* Ba2Rh4Si5 (Cmcm, no. 63): DFT (r2SCAN) permittivity at 633 nm (ε1) 7.5, permittivity at 633 nm (ε2) 20
* ordered Rb2Te0.8Se0.2 (I4/m, no. 87): r²SCAN+rVV10 energy above hull 10 meV/atom, cohesive energy 2.60 eV/atom, density 3.27 g/cm³, formation energy with spin-orbit coupling -1.197 eV/atom
* Cs3PaSr2Te6 (C2/m, no. 12): r²SCAN+rVV10 nearest neighbours (Pa–Te) 3.03 Å, nearest neighbours (Sr–Te) 3.32 Å, nearest neighbours (Cs–Te) 3.75 Å
* Hf2MoIr (Fm-3m): DFT (r2SCAN) shear modulus 88.3 GPa, Young's modulus 231 GPa, Poisson ratio 0.31, density 15.3 g/cm³, hydrostatic bulk modulus 201 GPa, universal anisotropy index 0.16
* CoPt2Se6 (C2/m, no. 12): r²SCAN+rVV10 plasma frequency 2.18 eV, rms Fermi velocity 3.37 ×10⁵ m/s, resistivity times mean free path 38.2 ×10⁻¹⁶ Ω m², lowest plasma frequency 1.50 eV, highest plasma frequency 2.71 eV, resistivity times mean free path along best axis 26.8 ×10⁻¹⁶ Ω m²
* F11Sc2Zr (Ibam, no. 72): DFT (r2SCAN) magnetisation 0.062 T
* LaZn9In2 (R-3m): DFT (r2SCAN) interband ε2 (3 eV) 15, interband ε2 (5 eV) 3.0
* GaSn3Ti5 (P63/mcm, no. 193): DFT (r2SCAN) mean Bader charge (Ti) 1.08 e, mean Bader charge (Ga) -1.08 e, mean Bader charge (Sn) -1.44 e